ZnWO4 (space group P1) by WC (remark: doubtful: it includes the strain energy of another functional's geometry) → total energy with respect to the P2/c-ordered phase 113.6 meV/atom
CoNiAlSi2 (space group Cm) by HSE12s (remark: doubtful: it includes the strain energy of another functional's geometry) → total energy with respect to the P2/c-ordered phase 7.526 meV/atom
Nb2AlGa (space group C2/c) by LDA (remark: doubtful: it includes the strain energy of another functional's geometry) → total energy with respect to the P2/c-ordered phase 2.341 meV/atom
Sn3GeTe4 (space group Cmmm) by r2SCAN (remark: doubtful: the cells may differ in a second way, such as a distortion that only some of them made, so their differences needn't come from the stated change) → total energy with respect to the P2/c-ordered phase 3.483 meV/atom
CaCuAuSn2 (space group P1) by HSE06 (remark: doubtful: it includes the strain energy of another functional's geometry) → total energy with respect to the P2/c-ordered phase 1.474 meV/atom